Simulation summary

DFT (r2SCAN) predicts that the (100) facet of cesium zinc chloride (Cs3ZnCl5) (No. 140) has an ionization potential (IP) of 6.00 eV.
r²SCAN+rVV10 predicts that the (10-10) facet of sodium arsenide (Na3As) (No. 194) has an ionization potential (IP) of 2.78 eV.
r²SCAN+rVV10 gives the (001) surface of BiAlS3 (P21/m) an ionization potential (IP) of 6.54 eV.
DFT (r2SCAN) gives the (001) facet of Y2Si2O7 (No. 92) an ionization potential (IP) of 5.79 eV.
r²SCAN+rVV10 gives the (010) surface of InSeS (P21/c) an ionization potential (IP) of 6.03 eV.
DFT (r2SCAN) predicts that the (001) facet of ordered WSe1.5S0.5 (No. 62) has an ionization potential (IP) of 5.32 eV.
DFT (r2SCAN) gives the (001) facet of beta-BiNbO4 an ionization potential (IP) of 7.06 eV.
DFT (r2SCAN) gives the (0001) surface of MnSb2O6 (P-31m) an ionization potential (IP) of 5.90 eV.
DFT (r2SCAN) predicts that the (010) surface of Sr2CaMg4Be2N6 (Cm) has an ionization potential (IP) of 3.56 eV.
r²SCAN+rVV10 gives the (001) facet of mercury indium telluride (Hg5In2Te8) (No. 119) an ionization potential (IP) of 5.33 eV.
r²SCAN+rVV10 predicts that the (11-24) facet of calcium telluride (CaTe) (No. 194) has an ionization potential (IP) of 4.71 eV.
r²SCAN+rVV10 predicts that the (010) facet of cesium cadmium sulfide (Cs2Cd3S4) (No. 68) has an ionization potential (IP) of 3.10 eV.